DFT results

We ran r2SCAN meta-GGA on Sn in I-42d (non-spin-polarized) and found that its D_calc is 6.21 g/cm3 and its cohesive energy is 3.11 eV/atom. Measurements on Sn (I41/amd) find a cohesive energy of 3.12 eV per atom (sublimation energy). Measurements on Sn (phase not stated) find a density of 7.3 g/cm³ (293 K, higher of two allotrope values).

We ran r2SCAN meta-GGA on AuGd in Pnma and found that its D_calc is 12.01 g/cm3, its energy relative to competing phases is 8 meV per atom, its cohesive energy is 4.60 eV/atom and its density of states at the Fermi level is 0.65 per eV per atom.

When NbYO₄ in I4₁/amd is calculated with r2SCAN meta-GGA, the D_calc is 4.67 g/cm3, the energy relative to competing phases is 121 meV per atom and the cohesive energy is 6.99 eV/atom. Experimentally, NbYO4 (β-fergusonite, C2/c) has a density of 5.57 g/cm³ (calculated from cell).

We ran r2SCAN meta-GGA on ZrCuSiAs-type LaMnAsO in P4/nmm and found that its D_calc is 6.15 g/cm3 and its cohesive energy is 5.42 eV/atom.

We ran r2SCAN+U on MoTaMn₂O₆ in R3 and found that its D_calc is 6.74 g/cm3 and its energy relative to competing phases is 23 meV per atom.

When Rh2Ge in I4/mmm is calculated with r2SCAN meta-GGA, the D_calc is 11.11 g/cm3, the cohesive energy is 5.23 eV/atom and the density of states at the Fermi level is 0.655 per eV per atom. Experimentally, Rh2Ge (Pnma) has a density of 11.2 g/cm³ (theoretical).

We ran r2SCAN+D4 on P₄S₁₆ in P-1 and found that its D_calc is 1.99 g/cm3.

We ran r2SCAN meta-GGA on Sr5Fe6O18 in R3m and found that its D_calc is 5.13 g/cm3, its energy relative to competing phases is 54 meV per atom and its cohesive energy is 5.11 eV/atom.

When K2Au4S3 in P-421m is calculated with r2SCAN meta-GGA, the D_calc is 6.98 g/cm3 and the cohesive energy is 3.30 eV/atom.

We ran r2SCAN meta-GGA on Fe₂NaP₂ in I4/mmm and found that its D_calc is 4.53 g/cm3, its energy relative to competing phases is 59 meV per atom, its cohesive energy is 3.85 eV/atom and its density of states at the Fermi level is 0.55 per eV per atom.

When CdSrGeS₄ in Ama2 is calculated with r2SCAN meta-GGA, the D_calc is 3.83 g/cm3, the energy relative to competing phases is -30 meV per atom and the cohesive energy is 3.82 eV/atom. In the lab, it shows a density of 3.908 g/cm³ (orthorhombic, X-ray density).

When Be₃CuTi₂ in R-3m is calculated with GGA-PBE, the D_calc is 4.41 g/cm3, the energy relative to competing phases is 17 meV per atom, the cohesive energy is 4.40 eV/atom and the density of states at the Fermi level is 0.48 per eV per atom.

When ScCs₂IO₆ in Fm-3m is calculated with r2SCAN+rVV10, the D_calc is 6.21 g/cm3 and the cohesive energy is 4.09 eV/atom.

When PtCoI₆ in C2 is calculated with r2SCAN+U+rVV10, the D_calc is 6.18 g/cm3.

We ran r2SCAN+D4 on S2Cl2 in Fdd2 and found that its D_calc is 2.05 g/cm3 and its energy relative to competing phases is -57 meV per atom.

When ZrPdF₆ in R-3 is calculated with r2SCAN meta-GGA, the D_calc is 4.20 g/cm3, the energy relative to competing phases is 39 meV per atom and the cohesive energy is 4.90 eV/atom.